DFT results

Task: estimate the r²SCAN result for substitutional tellurium complexed with substitutional tellurium in diamond cubic Si [#227] (most favourable atomic arrangement for each defect charge).
Answer: minimum eigenvalue of the elastic dipole tensor P(q = +1), electron chemical potential at the VBM (positive for a defect that expands the host) 13.8 eV, intermediate principal value of the elastic dipole tensor (positive = expansive) for charge state +1, Fermi level at the VBM 13.8 eV and maximum eigenvalue of the elastic dipole tensor P_ij for q = +1 and E_F = E_VBM (positive = expansive) 18.0 eV

Q: What does PBEsol give for AlGaSSe₂ in a single α-In₂Se₃-type layer with bottom-up stacking Se, Al, S, Ga, Se (polar form = fourfold metal below, reversed form = fourfold metal above, evaluated at the polar form's lattice) (remark: not checked against measurements)?
A: The calculated band gap is 1.25 eV.

Task: estimate the RPBE-D3//r²SCAN+rVV10 result for EtSH adsorbed on hydroxylated tetragonal SrTiO3(001), SrO-ended, with 3.3 OH that bridge two Sr and 3.3 lattice OH per nm² (coverage 0.83 per nm², reacted: split into C2H5S (on Sr) and H (on O), 1 S-H bond opened) (remark: not checked against measurements; the real surface's reconstruction is left out; the surface is metastable, as it has a lower form; other products may be lower).
Answer: reactive adsorption energy from the gas (negative if exothermic) -1.16 eV

Q: What does r²SCAN on r²SCAN+rVV10 geometries give for a C atom (in C2H5; bonded to 2 H and C, and to Si of the surface) of reacted ZnEt2 (split into C2H5Zn (on Ge) and C2H5 (on Si)) on bare Si₀.₅Ge₀.₅(100) slab with surface dimers buckled in a p(2 × 2) pattern (adsorbed at a surface density of 0.82 × 10¹⁴ per cm²) (remark: one random arrangement of the alloy; other products may be lower)?
A: The Bader atomic charge q(C) in the electronic ground state is -0.65 e, the Bader charge of C with the core hole (hole charge included) is -1.35 e and the adsorbate's uptake of Bader electrons in response to core ionisation (overstates the charge transfer) is 0.24.

Q: What does PBEsol give for the band of the bend of OH bonded to Ga and In (the higher in wavenumber of 2 such; one mode per cell) at the reacting site before the step O-GaMe2* + H2O → O-GaMe(OH)* + CH4 (earlier: GaMe3 binds at O-H and loses Me as CH4) on amorphous InGaZnO4 with 6.9 OH per nm² (1.2 nm² cell) (remark: such values missed their lab check in r2SCAN+rVV10; one small patch, and a learned potential made the glass; noisy force constants)?
A: The ν̃_harm is 1046 cm^-1.

Task: estimate the r²SCAN on HSE06 geometries result for zirconium-site lanthanum complexed with an oxygen monovacancy in ZrHfO₄ [#7] (polar orthorhombic phase, Hf and Zr in alternate (001) planes, charge 0, spin 1/2, on the O site with 1 Hf and 2 Zr at a mean 2.11 Å, about C1 symmetry, nucleus: Zr with 6 O at 2.02 to 2.24 Å, 3.58 Å from the atom with the most spin).
Answer: e²qQ/h (⁹¹Zr) -32.0 MHz and site spin magnetisation (Voronoi-cell integration) 0.190 electrons

Task: estimate the HSE06 on r²SCAN geometries result for an O atom (bonded to 2 In and 2 Ga; 3.44 Å from the defect) at interstitial H (charge -1; as a hydroxyl; nearest metals Ga at 2.6 Å, In at 2.7 Å, In at 2.7 Å, In at 2.8 Å and Ga at 3.0 Å) in amorphous indium-gallium oxide (2:1 In:Ga) (remark: such values missed their lab check; a learned potential made the glass; it may ionize in a larger cell; metals trap two of the electrons, and in HSE06 such forms are almost never as stable as charge +1).
Answer: C_Q(¹⁷O) 2.03 MHz

Q: What does rev-vdW-DF2 give for an adlayer of dmap on Al-terminated Ni2Al3(10-11) (1.21 nm² cell, dmap: 1-dimethylamino-2-propoxide) (remark: not checked against measurements; lies above a mixture of thinner and denser layers in rev-vdW-DF2)?
A: The ΔE_f per adsorbate at θ = 3.3 nm⁻² (ref. CH₄(g), H₂O(g), NH₃(g), H₂(g)) is 2.74 eV.